Calculated properties

DFT (LDA) predicts that ZrSi in Pnma, #62 (at the lattice parameters of IrSi) has a calculated band gap of 0.00 eV. As measured, unstrained ZrSi (B27, Pnma) has a band gap of 0 eV (metallic, no gap).